We ran PBEsol+DMFT on monoclinic SrRuPb₂O₆ (space group #14) and found that its max. long-lived d moment (PM state) is 1.388 μ_B and its largest instantaneous d-electron local moment is 2.071 μ_B.
When a neutral Rh vacancy in Hf3Rh2NiGa3 (space group P31m) (27-atom cell) is calculated with PBEsol+DMFT, the max. long-lived d moment (PM state) is 0.047 μ_B and the largest instantaneous d-electron local moment is 1.235 μ_B.
When a silicon atom occupying an oxygen lattice site (next to 2 Mg and 2 Mo) in majindeite (Mg₂Mo₃O₈) (1 in 16) is calculated with PBEsol+DMFT (remark: doubtful: the cells may differ in a second way, such as a distortion that only some of them made, so their differences needn't come from the stated change), the max. long-lived d moment (PM state) is 0.879 μ_B and the largest instantaneous d-electron local moment is 1.706 μ_B.
We ran PBEsol+DMFT on a silicon atom occupying an antimony lattice site in cubic PdNiSb (space group #216) (1 in 8) and found that its max. long-lived d moment (PM state) is 0.086 μ_B and its largest instantaneous d-electron local moment is 0.977 μ_B.
When monoclinic RbTi₅Se₈ (space group #12) is calculated with PBEsol+DMFT, the max. long-lived d moment (PM state) is 0.328 μ_B and the largest instantaneous d-electron local moment is 1.568 μ_B.
When the (010) surface of orthorhombic Y₂Rh₂In (space group #71) (8.7 Å film) is calculated with PBEsol+DMFT, the max. long-lived d moment (PM state) is 0.052 μ_B, the largest instantaneous d-electron local moment is 1.192 μ_B and the mass enhancement factor is 1.040.
We ran PBEsol+DMFT on a strontium atom occupying a calcium lattice site in tetragonal BaCaFe₂O₆ (space group #123) (1 in 4) and found that its max. long-lived d moment (PM state) is 3.729 μ_B and its largest instantaneous d-electron local moment is 3.893 μ_B.
We ran PBEsol+DMFT on the (112̄0) surface of rhombohedral NiGeO₃ (space group #148) (9.9 Å film) and found that its max. long-lived d moment (PM state) is 1.914 μ_B and its largest instantaneous d-electron local moment is 1.942 μ_B.
When an arsenic atom occupying a sulfur lattice site (next to 1 Mn and 2 Ti) in monoclinic TiMnS₄ (space group #10) (1 in 24) is calculated with PBEsol+DMFT, the max. long-lived d moment (PM state) is 2.906 μ_B and the largest instantaneous d-electron local moment is 3.180 μ_B.
When Hf substituting for Sc in Sc2ZrCo3 (space group P4/mmm) (1 in 8) is calculated with PBEsol+DMFT, the max. long-lived d moment (PM state) is 0.397 μ_B and the largest instantaneous d-electron local moment is 1.474 μ_B.
When a tungsten atom occupying a niobium lattice site in tetragonal NbPt₆In (space group #123) (1 in 4) is calculated with PBEsol+DMFT, the max. long-lived d moment (PM state) is 0.125 μ_B and the largest instantaneous d-electron local moment is 1.693 μ_B.
When RuB (space group P-6m2) is calculated with PBEsol+DMFT, the max. long-lived d moment (PM state) is 0.078 μ_B and the largest instantaneous d-electron local moment is 1.507 μ_B.
We ran PBEsol+DMFT on rhombohedral Sr₃NiPbO₆ (space group #167) and found that its max. long-lived d moment (PM state) is 1.864 μ_B and its largest instantaneous d-electron local moment is 1.904 μ_B.
We ran PBEsol+DMFT on the (101̄0) surface of trigonal FeCo₂ (space group #164) (10.2 Å film) and found that its max. long-lived d moment (PM state) is 2.695 μ_B and its largest instantaneous d-electron local moment is 2.864 μ_B.
We ran PBEsol+DMFT on a neutral vacancy on the indium sublattice in hexagonal Ti₃InN₂ (space group #194) (48-atom cell) and found that its max. long-lived d moment (PM state) is 0.174 μ_B and its largest instantaneous d-electron local moment is 1.536 μ_B.
When a film, in (001) orientation, of AgNiO₂ (silver nickelate) (about 7 Å thick (on the ordered crystal's own axes), with Au for the outermost Ag) is calculated with PBEsol+DMFT, the max. long-lived d moment (PM state) is 1.435 μ_B and the largest instantaneous d-electron local moment is 1.652 μ_B.
When tetragonal Fe₄Pt₄Ni (space group #139) is calculated with PBEsol+DMFT, the max. long-lived d moment (PM state) is 2.457 μ_B and the largest instantaneous d-electron local moment is 2.740 μ_B.
When tetragonal MnCoZn₂ (space group #139) is calculated with PBEsol+DMFT, the max. long-lived d moment (PM state) is 3.270 μ_B and the largest instantaneous d-electron local moment is 3.442 μ_B.
We ran PBEsol+DMFT on NiSiGe (space group P4/mmm) and found that its max. long-lived d moment (PM state) is 0.049 μ_B, its largest instantaneous d-electron local moment is 0.988 μ_B and its mass enhancement factor is 1.083.
When the (100) surface of orthorhombic BaDy₂NiO₅ (space group #71) (3.7 Å film) is calculated with PBEsol+DMFT, the max. long-lived d moment (PM state) is 1.869 μ_B and the largest instantaneous d-electron local moment is 1.911 μ_B.
When the (100) surface of tetragonal LaVNiP₂ (space group #119) (3.8 Å film) is calculated with PBEsol+DMFT, the max. long-lived d moment (PM state) is 1.811 μ_B and the largest instantaneous d-electron local moment is 2.388 μ_B.
When a platinum atom occupying a nickel lattice site in tetragonal RhNiSi₂ (space group #99) (1 in 8) is calculated with PBEsol+DMFT, the max. long-lived d moment (PM state) is 0.045 μ_B and the largest instantaneous d-electron local moment is 1.140 μ_B.
When a film, in (001) orientation, of CrIr₂ (about 8 Å thick ({0001} on the underlying hexagonal axes)) is calculated with PBEsol+DMFT, the max. long-lived d moment (PM state) is 1.293 μ_B, the largest instantaneous d-electron local moment is 2.487 μ_B and the mass enhancement factor is 1.523.
We ran PBEsol+DMFT on a neutral vacancy on the oxygen sublattice (site 1 of 7) in monoclinic LiCrP₂O₇ (lithium chromium pyrophosphate) (space group #4) (44-atom cell) and found that its max. long-lived d moment (PM state) is 3.033 μ_B and its largest instantaneous d-electron local moment is 3.165 μ_B.